First-principles data

We ran the RPA on two polymorphs on antifluorite K2O (Fm-3m) and found that its random-phase approximation (RPA) correction to the energy with respect to the initial structure is 0.0 meV/atom, its RPA energy relative to the starting structure is 0.0 meV/atom and its decrease in energy relative to the starting polymorph on applying the RPA is 0.0 meV/atom.